{"compound": "CoPdNi4", "space_group": "P3m1", "method": "EAM (force field)", "elastic stiffness coefficient c44 [GPa]": 54.97, "Poisson's ratio νH in the Hill approximation": 0.328, "polycrystalline longitudinal sound velocity [km s⁻¹]": 5.177, "transverse sound velocity vt of the polycrystalline aggregate [km s⁻¹]": 2.621, "Debye temperature from elastic constants [K]": 384.7}